Q: What does RPBE//r2SCAN+rVV10 give for the etch step (*Si)(*SiH)SiBr2 + Br2(g) → (*Si)SiBr3 + *SiHBr (Br2 breaking the Si-Si chain bond; once the site has reacted with 1 HBr) on hydrogen-terminated silicon (110) with one Si-H bond per top-layer atom (simulation box with 1.25 nm² in-plane area) (remark: not checked against measurements; a ligand bridges two atoms, which the equation doesn't show)?
A: The energy of the product state with respect to the non-interacting reactants is 0.86 eV.

Task: estimate the rev-vdW-DF2 result for an ordered monolayer of the amine C10H6F17N (R-NH2 → RNH2*, R = 1H,1H,2H,2H-perfluorodecyl) on clean RuAl(110) surface (packing density 2.66 molecules/nm², 1 per supercell) (remark: this kind of calculation missed its lab check; r2SCAN+rVV10's magnetism here may be an artefact).
Answer: SAM thickness (uncoated surface's top atom to molecules' top atom, H atoms excluded) 11.3 Å

Q: What does RPBE on r2SCAN+rVV10 geometries give for a short-circuited bottom SrRuO3(001) (SrO-terminated) / tetragonal P4mm BaTiO3(001) / top Pt(001) capacitor (17 cation planes with TiO2 terminal layers, cubic perovskite SrRuO3 plus fcc Pt taking the film's in-plane lattice constant, abrupt single-domain, final polarization downward from spontaneous switching of the opposite starting polarity) (remark: the same calculation in HSE06 missed its lab check; sensitive to spin; a band edge is near the Fermi level in r2SCAN+rVV10, so carriers may spill into the film)?
A: The electron injection barrier at the electrode from which the polarization points away is 0.31 eV, the conduction-band offset from the electrode Fermi level (P toward the interface) is 0.07 eV, the depth of the valence-band maximum below the electrode Fermi level (P away from the interface) is 1.60 eV and the p-type SBH (polarization into the interface) is 1.84 eV.

Q: What does DFT-HSE06 give for N-vacancy defect near the interface between Si3N4 and GaN(1-100) (within a-Si3N4, 1.3 Å beyond interface 2, first shell of 3 Si) (remark: one site in one model; one charge is only metastable; not converged with the cell's size; this method missed its lab check)?
A: The vertical transition level relative to the valence band maximum of GaN, q = 0 → +1 is 2.80 eV, the E_relax after vertical transition (0 → +1) is 1.27 eV and the offset ΔQ of the potential energy minima in the configuration coordinate diagram, +1/0 is 2.6 amu^½ Å.

Q: What does transition-state theory on rev-vdW-DF2//r2SCAN+rVV10 give for the etch step *OH + *OH → *O + H2O(g) (H2O forming from OH and a neighbouring OH; once the site has reacted with 2 HCl) on bare tetragonal SrTiO3(001), TiO2-ended (1.21 nm² cell) (remark: not checked against measurements; the initial surface may have a lower form; the products lie above the transition state)?
A: The log10(k [s⁻¹]) of the activated step at 25 °C is 1.2, the log10(k [s⁻¹]) of the activated step at 250 °C is 6.2 and the log10(k [s⁻¹]) of the activated step at 600 °C is 8.8.

Q: What does DFT-HSE06 give for a C-on-Si antisite defect neighboring P at the Si position in 4H-silicon carbide (kk configuration on Si sites, total magnetic moment 0 μ_B for q = +1 and 1 μ_B for q = 0) (remark: one charge is never the lowest (negative U); from an extrapolated curve; such barriers missed their lab check, and real ones can be far lower)?
A: The classical electron capture barrier at charge +1 from the configuration coordinate diagram is 0.36 eV, the Marcus barrier for electron capture in charge state +1 is 0.23 eV, the classical hole-capture energy barrier from the crossing of the configuration-coordinate curves, initial charge 0 is 2.35 eV and the Marcus barrier for hole capture in charge state 0 is 0.71 eV.

Q: What does DD-PBE0 give for interstitial H in amorphous In-Ti-O with an In/Ti atomic ratio of 5/1 (Fermi energy at EC, chemical potential set by ½H2) (remark: a learned potential made the glass; not checked against measurements; single trapped electrons weren't searched, and may be lower in hybrids)?
A: The standard deviation over samples of the formation energy at the most stable site, charge +1 is 0.21 eV and the sample-to-sample standard deviation of the defect formation energy at the lowest-energy site (q = -1, only hydride configurations counted at q = -1) is 0.13 eV.

Q: What does r2SCAN+rVV10 give for the Cl2/monoclinic HfO2(001) adsorption system, bare surface (non-dissociative adsorption, θ = 0.95 nm⁻²) (remark: partly dissociated, with a bond stretched by over 18%; the surface is metastable, as it has a lower form; at best metastable, as a reacted form is lower in r2SCAN+rVV10; a bond of the surface opens)?
A: The distortion energy of the surface on adsorption is 1.33 eV, the adsorbate strain energy (distortion/interaction analysis) is 0.89 eV, the interaction energy between the distorted adsorbate and distorted surface is -3.23 eV, the nonlocal vdW term of the adsorption energy is -0.26 eV, the zero-point energy change upon adsorption (ΔZPE) is 0.04 eV and the top harmonic vibrational wavenumber of the adsorbate is 381 cm⁻¹.

Q: What does HSE06 on r2SCAN geometries give for an O atom (bonded to 4 Zn; 3.66 Å from the defect) at interstitial H (charge +1; as a hydroxyl; nearest metals Zn at 2.4 Å, Zn at 2.4 Å, Zn at 2.6 Å, In at 2.6 Å and In at 2.9 Å) in amorphous indium zinc oxide with an atomic In:Zn ratio of 1:3 (remark: such values missed their lab check; a learned potential made the glass)?
A: The oxygen-17 quadrupolar coupling C_Q is -2.15 MHz.

Task: estimate the r2SCAN ΔSCF on r2SCAN+rVV10 geometries result for an O atom (in C8H24N4O3Ta; bonded to H and O) of the adsorbed product of the step O-Ta(NMe2)4* + O3 → O-Ta(NMe2)3(NMeCH2-OOOH)* (earlier: Ta(NMe2)5 binds at O-H and loses NMe2 as HNMe2) on α-cristobalite SiO2(101) with 4.9 single silanols per nm² (coverage 0.61 per nm²) (remark: its lab check passed, but had no case like this; the product may have lower forms).
Answer: initial-state O 1s chemical shift referenced to the substrate signal 1.81 eV

Task: estimate the HSE06 on r2SCAN+rVV10 geometries result for Be-doped m-Hf0.5Zr0.5O2 (P21/c), 3.12 cat% Be, with 1.56% compensating O vacancies (in-plane lattice fixed to the polar phase's (001) plane at -2% biaxial strain, most stable orientation of this phase, one Zr16Hf15BeO63 special quasirandom structure) (remark: not checked against measurements).
Answer: ΔE vs. polar Pca21 film -52.3 meV per formula unit

Q: What does rev-vdW-DF2 give for CH3Cl(ads) on HfN(100) with Hf/N termination?
A: The adsorption-induced change in zero-point energy is 0.01 eV, the q_Bader(ads) is -0.10 e, the work function change upon adsorption at one adsorbate per 1.03 nm² is -0.32 eV and the top harmonic vibrational frequency of the adsorbed species is 3077 cm⁻¹.

Task: estimate the transition-state theory with Eckart tunneling on PBE0-D3(BJ)//ωB97X-D3(BJ) result for the gas-phase addition MoO2(acac)2 + BCl3 → MoO(BCl2O)(acac)2Cl (acac: acetylacetonate) (remark: not checked against measurements; overstated, as the saddle lies below the reactants; may be far slower at low pressure).
Answer: common logarithm of the high-pressure limiting rate coefficient in cm³ molecule⁻¹ s⁻¹ at 100 °C -15.0, common logarithm of the high-pressure limiting rate coefficient in cm³ molecule⁻¹ s⁻¹ at 200 °C -15.2, common logarithm of the high-pressure limiting rate coefficient in cm³ molecule⁻¹ s⁻¹ at 300 °C -15.4 and common logarithm of the high-pressure limiting rate coefficient in cm³ molecule⁻¹ s⁻¹ at 400 °C -15.5

Q: What does DFT-r2SCAN give for C at the O position neighboring Ga at the Al position in alpha-alumina [R-3c] (charge state +2) (remark: such values missed their lab check)?
A: The initial-state O 1s core-level binding energy shift relative to the pristine crystal for an atom 4.7 Å from the defect center is 1.05 eV.

Task: estimate the r2SCAN on HSE06 geometries result for In at the Ga position neighboring Mg at the Ga position in beta-gallium oxide (charge 0, spin 1/2, on the Ga site with 6 O at a mean 2.00 Å and the Ga site with 6 O at a mean 2.00 Å, about C1 symmetry, nucleus: Mg with 6 O at 1.97 to 2.16 Å, part of the defect, 2.13 Å from the atom with the most spin).
Answer: e²qQ/h for ²⁵Mg 6.04 MHz and spin-up minus spin-down electron count in the atom's Voronoi cell -0.005 electrons

Task: estimate the HSE06 on r2SCAN geometries result for an O atom (bonded to 3 In; 2.71 Å from the defect) at interstitial H (charge -1; as H on metal; nearest metals Ga at 1.6 Å, In at 2.8 Å, In at 3.1 Å, In at 3.3 Å and Ga at 3.3 Å) in non-crystalline In–Ga–Zn oxide with [In]:[Ga]:[Zn] = 4:1:1 (remark: such values missed their lab check; a learned potential made the glass; usually not the lowest form at this charge).
Answer: oxygen-17 quadrupolar coupling C_Q 6.13 MHz

Task: estimate the ωB97X-D3(BJ) result for the transition state of the gas-phase ligand exchange Rh(EtCp)(chd) + Al(CH3)3 → Rh(CH3)(chd) + Al(EtCp)(CH3)2 (singlet path, step 1 of 2; chd: 1,3-cyclohexadiene).
Answer: d(Rh–C) for the bond broken by the reaction 2.24 Å, rhodium-carbon bond order from Mayer analysis for the bond that the reaction breaks 1.18, d(Al–C) for the bond broken by the reaction 2.00 Å, aluminum-carbon bond order from Mayer analysis for the bond that the reaction breaks 0.94, Rh–C separation for the bond created by the reaction 2.76 Å and Mayer bond order of the Rh–C bond formed in the reaction 0.17

Q: What does DFT-HSE06 give for a normal Ga-O bond in the near-interface region of Al2O3 on In0.5Ga0.5As(110) (0.0 Å into the amorphous Al2O3 from interface 1, the upper (110) face of In0.5Ga0.5As against Al2O3, total charge 0, reaction: Ga-O + H2 → Ga-H + H-O) (remark: one path at one site in one model; not checked against measurements)?
A: The initial-state energy on the reaction path, measured from the bare neutral site and isolated H2 is 0.36 eV, the apparent activation energy relative to the separated neutral site and gas-phase H2 is 0.96 eV and the final-state energy relative to the isolated neutral site and gas-phase H2 is 0.60 eV.

Q: What does DD-PBE0 on HSE06 geometries give for Si at the Hf position neighboring Ta at the Hf position in ordered Hf0.5Zr0.5O2 [Pc] (polar orthorhombic phase, Hf and Zr in alternate (001) planes, charge 0, spin 1/2, about C1 symmetry, nucleus: Zr with 7 O at 2.06 to 2.26 Å, 3.35 Å from the atom with the most spin) (remark: not checked against measurements; this charge is never the stable one; the sign means little, as η is near 1)?
A: The ⁹¹Zr nuclear quadrupole coupling constant (NQCC) is -19.8 MHz.

Q: What does DFT-r2SCAN give for an O atom (bonded to 3 In and 1 Ga; 4.00 Å from the defect) at interstitial H (charge -1; as H on metal; nearest metals Ga at 1.7 Å, In at 2.3 Å, Ga at 2.9 Å, Ga at 3.2 Å and In at 3.3 Å) in amorphous In-Ga oxide (In:Ga = 3:1) (remark: such values missed their lab check; a learned potential made the glass; usually not the lowest form at this charge)?
A: The oxygen-17 quadrupolar coupling C_Q is -2.56 MHz and the ηQ is 0.85.

Q: What does r2SCAN-D4/SMD//B3LYP-D4 with no outer waters give for the aqueous conversion of [Sc(C6H5O7)(H2O)4] (distorted pentagonal bipyramidal, singlet, ligand bound by 1 alcohol O and 2 carboxyl O, protonated at carboxyl O) to [Sc(C6H5O7)(H2O)3] (octahedral, singlet, ligand bound by 1 alcohol O and 2 carboxyl O, protonated at carboxyl O) (balanced by liquid water; ligand, in any protonation state: citrate) (remark: not checked against measurements)?
A: The standard Gibbs energy change at 25 °C is 4.3 kJ/mol.

Task: estimate the optB88-vdW//rev-vdW-DF2 result for SiHI2(ads) on (Ni,Si)-terminated NiSi(111) with Cl preadsorbed at 6.9 nm⁻² (slab area 1.16 × 10⁻¹⁴ cm² per cell) (remark: the same calculation in rev-vdW-DF2 missed its lab check on clean surfaces; an adsorbed state may be short-lived).
Answer: adsorption energy relative to that on the clean surface (positive = destabilized) 1.24 eV

Q: What does PBE0-D3(BJ)/SMD//B3LYP-D4 give for the aqueous cleavage of the Si-C bond of SiF3-CH=CH2 (a cluster model of a low-k film, as made or after a plasma) by HF (plus 3 explicit H2O, etchant conc. 1 M, proceeding associatively) (remark: this method missed its lab check; in ωB97M-V/SMD it lies below a neighboring minimum, so is no barrier from that side)?
A: The Gibbs free energy of the first transition state (Si-F bond formation and H transfer) relative to the separated reactants at 25 °C is 35.1 kJ/mol.

Task: estimate the rev-vdW-DF2//r2SCAN+rVV10 result for CO adsorbed on AlN(10-10), with one F on each top Al and one H on each top N (coverage 1.08 per nm², intact) (remark: not checked against measurements).
Answer: adsorbate binding energy Eb (more negative = stronger binding) -0.24 eV

Task: estimate the DD-r2SCAN result for Mn at the Ga position neighboring a vacancy on the N sublattice in alpha-gallium nitride (M_tot = 3 μ_B at q = +2, M_tot = 4 μ_B at q = +1).
Answer: generalized coordinate change ΔQ, charge states +2/+1 1.94 amu^½ Å and max. atomic displacement, +2/+1 0.17 Å

Task: estimate the DFT-r2SCAN result for an O atom (bonded to 2 In, 1 Ga and 1 Zn; 3.59 Å from the defect) at interstitial H (charge -1; as a hydroxyl; nearest metals Zn at 2.5 Å, Zn at 2.6 Å, Zn at 2.6 Å, Zn at 2.6 Å and In at 2.7 Å) in non-crystalline In–Ga–Zn oxide with [In]:[Ga]:[Zn] = 1:1:2 (remark: such values missed their lab check; a learned potential made the glass; it may ionize in a larger cell; metals trap two of the electrons, and in HSE06 such forms are almost never as stable as charge +1; includes a lasting rearrangement of the glass).
Answer: oxygen-17 quadrupolar coupling C_Q 2.68 MHz and ηQ 0.29

Q: What does DFT-HSE06 give for a monovacancy neighboring a H interstitial in diamond-cubic germanium (at the measured lattice, charge 0, spin 1/2, about Cs symmetry, nucleus: Ge with 4 Ge at 2.45 to 2.48 Å, 2.48 Å from the atom with the most spin, mean of 2 alike) (remark: probably depends on the cell's size; sensitive to the k-mesh; rough, as it's sensitive to the k-mesh; the isotropic part lacks core polarization)?
A: The smallest-magnitude principal value of the ⁷³Ge hyperfine tensor is -3.21 MHz, the principal HFCC A(⁷³Ge), intermediate in magnitude is -4.06 MHz and the principal component of A(⁷³Ge) with the largest absolute value is -10.9 MHz.

Q: What does rev-vdW-DF2 give for the band of the O-H stretch of weakly hydrogen-bonded OH bonded to three La (the lower in wavenumber of 2 such; one mode per cell) at the reacting site before the step O-H* + MoO2Cl2 → O-MoO2Cl* + HCl on hydroxylated (0001) face of La2O3 in the hexagonal phase with an areal density of 10.0 OH per nm² (computational cell 1.2 nm² in area) (remark: one of several forms of this termination)?
A: The average bond length for the stretching mode is 0.977 Å.

Task: estimate the TASK result for an O vacancy near the interface of a-Al2O3 on In2O3(001) in the bixbyite (Ia-3) structure (within a-Al2O3, 3.1 Å beyond interface 2, first shell of 3 Al) (remark: one site in one model; one charge is only metastable; not converged with the cell's size; a lower structure may be missing; the same calculation in HSE06 missed its lab check).
Answer: thermodynamic charge transition level ε(+2/+1) above the valence-band maximum of bixbyite In2O3 3.91 eV and thermodynamic charge transition level ε(+2/0) above the valence-band maximum of bixbyite In2O3 3.28 eV

Task: estimate the ωB97M-V/SMD//B3LYP-D4 result for Ti(OH)3-NHTi(OH)3 + HO2⁻ in water, Ti-N cleavage with the O-O bond of HO2⁻ preserved (cluster model of the oxidized surface of a nitride of Ti) (plus 3 explicit H2O, etchant conc. 1 M, route beginning with attachment of the incoming group to the metal) (remark: this method missed its lab check; in ωB97M-V/SMD it lies below a neighboring minimum, so is no barrier from that side; includes the metal's uptake of water; the metal may hold too few waters; forms with a further bridge, which can be much lower, were left out).
Answer: TS2 free energy referenced to the free reactants (H-transfer step, T = 25 °C) -67.4 kJ/mol

Q: What does r2SCAN+rVV10 give for antipolar orthorhombic (Pbca) HfO2 with La on 12.5% of the cation sites and compensating vacancies on 3.12% of the O sites, with the dopants clustered on neighbouring sites (supercell of Hf28La4O62, σij = 0 for all components) (remark: not checked against measurements; the polar phase is strongly distorted)?
A: The total energy relative to the ferroelectric orthorhombic phase (Pca21) is -17.5 meV per formula unit.

Task: estimate the r2SCAN ΔSCF result for Ga on As's site next to Zn on Ga's site in zinc-blende GaAs [F-43m] (charge -1, atom: As with 1 Zn at 2.39 Å and 3 Ga at 2.44 to 2.46 Å, 2.4 Å from the defect) (remark: such values missed their lab check; one k-point can split like atoms by about 0.3 eV).
Answer: As 3d core-electron binding energy shift (ΔCEBE) relative to the pristine lattice -0.34 eV, initial-state As 3d binding-energy shift with respect to the pristine crystal -0.34 eV and core-hole screening component of the arsenic 3d XPS chemical shift vs. the defect-free crystal 0.00 eV